Within r2SCAN, hexagonal ErCoGe (space group P-62m) is found to have a bulk modulus of 102 GPa. orthorhombic SrRu<sub>2</sub>Si (space group Cmcm) was studied in r2SCAN, where its density equals 6.43 g/cm³, its energy above competing phases equals 82 meV/atom, its cohesive energy equals 5.17 eV/atom and its states at Fermi level equals 0.32 per eV per atom. Within r2SCAN, the (103) face of tetragonal Al<sub>2</sub>AsP (space group I-42d) is found to have a surface energy of 1.20 J/m². tetragonal YBiO (space group P4/nmm) was studied in r²SCAN+rVV10, where its volume equals 21.7 Å³ per atom. The (112) surface of Sc4As3 (space group I4/mmm) was studied in r²SCAN+rVV10, where its work function equals 3.77 eV. Sr2(C2O4)(O2) (space group Cmmm) was studied in r2SCAN, where its formation energy equals -1.89 eV per atom. In the lab, SrCO3 (Pnma) shows a formation enthalpy of -1218.4 kJ/mol (298 K). hexagonal SrRhAl (space group P-62m) was studied in r2SCAN, where its volume equals 20.9 Å³ per atom. Within derived from diffusion Monte Carlo on cohesion (with LDA's fixed nodes) and from the RPA on formation and cohesion (on r²SCAN's orbitals), tetragonal CaC<sub>2</sub> (calcium carbide) (space group I4/mmm) is found to have a shortfall of the RPA's cohesive energy of 0.39 eV per atom. Within rev-vdW-DF2, orthorhombic BeF<sub>2</sub> (beryllium fluoride) (space group Pbcm) is found to have a net magnetic moment of 0.00 μB per atom. Within r²SCAN+rVV10, orthorhombic (AsF<sub>3</sub>)(BF<sub>3</sub>) (space group P2<sub>1</sub>2<sub>1</sub>2<sub>1</sub>) is found to have a formation energy of -2.64 eV per atom. Within PBEsol, tetragonal BaNiC<sub>2</sub> (space group P4/mmm) is found to have a calculated band gap of 0.00 eV. Within DD-r²SCANH with spin-orbit coupling, zircon-type ScAsO4 (space group I41/amd) is found to have an excess of the least direct gap over the band gap by DD-r2SCANH of 0.00 eV. Within r²SCAN+rVV10, trigonal GaSnTaO<sub>6</sub> (space group P312) is found to have a calculated least direct gap of 3.94 eV. triclinic Li<sub>4</sub>Ni<sub>3</sub>Pd<sub>3</sub>Nb<sub>2</sub>O<sub>16</sub> (space group P1) was studied in r²SCAN+U, where its formation energy equals -1.72 eV per atom. Within r²SCAN+U, rhombohedral CuInTc<sub>2</sub>O<sub>6</sub> (space group R3) is found to have a calculated least direct gap of 1.20 eV. Within AFQMC on cohesion (against r²SCAN), LiBeP (space group P4/nmm) is found to have a correction by AFQMC to the cohesive energy of -0.01 eV per atom. Within r2SCAN, triclinic Pt<sub>3</sub>RhO<sub>5</sub> (space group P1) is found to have a net magnetic moment of 0.00 μB per atom. Within r2SCAN, trigonal Ga<sub>7</sub>B<sub>3</sub> (space group P-3m1) is found to have a density of 5.85 g/cm³, an energy above competing phases of 229 meV/atom, a cohesive energy of 3.62 eV/atom and a states at Fermi level of 0.27 per eV per atom. Within r2SCAN, tetragonal Sc<sub>2</sub>TaNiOs<sub>4</sub>B<sub>2</sub> (space group P4/mbm) is found to have a shear modulus of 138 GPa and a Young's modulus of 350 GPa. La3MnN5 (space group I4/mcm) (double counting: fixed, bands: pbesol, kelvin: 600) was studied in PBEsol+DMFT at 600 K with a fixed double counting, paramagnetic, where its paramagnet's gap by DMFT equals 0.0 eV, its mass enhancement by DMFT equals 1.47, its electronic heat capacity coefficient γ by DMFT, per formula unit equals 23.7 mJ/(mol K²), its paramagnet's largest lasting local moment along one axis by DMFT equals 0.67 μB and its largest instantaneous local moment along one axis by DMFT equals 1.89 μB. Within r²SCAN+U, Sr2MoO4 (space group I4/mmm) is found to have a volume of 14.3 Å³ per atom. H2O (space group Cmc21) was studied in HSE06+D3, where its calculated least direct gap equals 7.60 eV, its density equals 1.00 g/cm³ and its energy above competing phases equals -361 meV/atom. When it is measured, the density is 0.92 g/cm³ (ice XI (orthorhombic)). When H2O (ice, P63/mmc) is measured, the optical gap is 7.4 eV (ultraviolet absorption edge). Within r²SCAN+rVV10, orthorhombic TiRu<sub>2</sub>O<sub>7</sub> (space group C222<sub>1</sub>) is found to have a density of 5.77 g/cm³, an energy above competing phases of 10 meV/atom and a cohesive energy of 5.58 eV/atom. SrSc2SiO6 (space group P-1) was studied in r2SCAN, where its formation energy equals -3.41 eV per atom.